Calculated properties

Compound & Space group & System & Method & Remark & Result \\
\hline
Zn & - & (10-10) film, about 11 Å thick, with In for the outermost Zn & DFT (PBEsol) & - & DOS near EF (about ±0.2 eV) 0.346 states/eV per atom \\
ordered FeS0.5Se0.5 & P4mm & ultrathin sheet, 4 ML & rev-vdW-DF2 & doubtful & DOS near EF (about ±0.2 eV) 0.622 states/eV per atom \\
Cu3Ga & P63/mmc & (0001) surface, 6.4 Å film & revPBE+D3(BJ) & - & DOS near EF (about ±0.2 eV) 0.433 states/eV per atom \\
ordered TiSi0.5Ge0.5 & P-6m2 & (010) slab, film thickness 3.5 Å & DFT (r2SCAN) & doubtful & DOS near EF (about ±0.2 eV) 0.375 states/eV per atom \\
Li2CuGe & F-43m & (110) slab, film thickness 8.5 Å & DFT (PBE) & - & DOS near EF (about ±0.2 eV) 0.385 states/eV per atom \\
MoFeGa & I4mm & (100) slab, film thickness 7.1 Å & DFT (LDA) & doubtful & DOS near EF (about ±0.2 eV) 1.075 states/eV per atom \\
HfTi2N3 & P-3m1 & (10-10) surface, 10.7 Å film & DFT (PBEsol) & - & DOS near EF (about ±0.2 eV) 0.466 states/eV per atom \\
α-Hf & - & (10-10) slab, film thickness 16.6 Å & DFT (r2SCAN) & - & DOS near EF (about ±0.2 eV) 1.020 states/eV per atom \\
B1 ZrN & - & (110) slab, film thickness 4.8 Å & DFT (PBEsol) & - & DOS near EF (about ±0.2 eV) 0.593 states/eV per atom \\
Li3InGa & - & (11-20) film, about 9 Å thick & DFT (r2SCAN) & - & DOS near EF (about ±0.2 eV) 0.277 states/eV per atom \\
hexagonal NbB2 & - & (11-20) slab, film thickness 7.7 Å & DFT (PBEsol) & doubtful & DOS near EF (about ±0.2 eV) 0.248 states/eV per atom \\
rock-salt ScSb & - & (001) slab, film thickness 17.6 Å & DFT (PBEsol) & - & DOS near EF (about ±0.2 eV) 0.188 states/eV per atom \\
FeSb2 & Pnnm & - & DFT (PBE) & - & DOS near EF (about ±0.2 eV) 0.799 states/eV per atom; near-EF spin polarization -66.24 %; largest on-site spin moment 1.094 Bohr magnetons \\
MnZn & Pm-3m & (110) surface, 4.2 Å film & DFT (PBE) & - & DOS near EF (about ±0.2 eV) 1.341 states/eV per atom; near-EF spin polarization -65.15 %; largest on-site spin moment 3.177 Bohr magnetons \\
NbOSe & P63mc & - & LDA (VWN) & - & DOS near EF (about ±0.2 eV) 1.225 states/eV per atom \\
AuAg3 & C2/m & (001) slab, film thickness 14.7 Å & DFT (PBE) & - & DOS near EF (about ±0.2 eV) 0.264 states/eV per atom \\